Simulation summary

monoclinic Hg₂Zn₂Se₃S (space group Pc) by r2SCAN meta-GGA → ε_elec from r2SCAN 8.02
Mg9Zn2As4Te5 (space group R-3m) by r2SCAN+rVV10 → volume 23 A^3/atom
orthorhombic ZnGa₅HfN₇ (space group C222) by r2SCAN meta-GGA → elastic shear modulus 87 GPa, elastic modulus 225 GPa
triclinic Bi₅HgO₅(NO₃)₄F₃ (space group P1) by HSE06 hybrid DFT → calculated E_gap 3.5 eV
rhombohedral Lu₇ScHf₆N₁₄ (space group R3̄) by DFT (PBEsol) → bulk modulus B 232 GPa
triclinic Cs₆Pb₅InBr₁₈ (space group P1̄), (011̄)-oriented surface by r2SCAN+rVV10 → surface energy per unit area 0.2 J m⁻²
tetragonal Ba₂In₂O₅ (space group I4₁22), (105)-oriented surface by r2SCAN meta-GGA (remark: may be polar) → surface energy per unit area 0.9 J m⁻²
rhombohedral NaLiIn₂Te₄ (space group R3̄m) by HSE06 hybrid DFT → calculated minimum vertical gap between the valence and conduction bands 0.71 eV, calculated E_gap with SO coupling 0.22 eV
orthorhombic ThNi₃ (space group Pmma), (012)-oriented surface, non-spin-polarized by r2SCAN+rVV10 → workfunction 3.8 eV
trigonal Ni₂Pt₇ (space group P3̄1m) by r2SCAN meta-GGA → volume 15 A^3/atom
monoclinic Hf₂Sn (space group C2/m), neutral missing Hf atom by r2SCAN meta-GGA → change in net spin moment caused by a single vacancy 0.00 μ_B
orthorhombic Tl₂Cu₂SnSe₄ (space group Ibam) by r2SCAN+rVV10 → volume 25 A^3/atom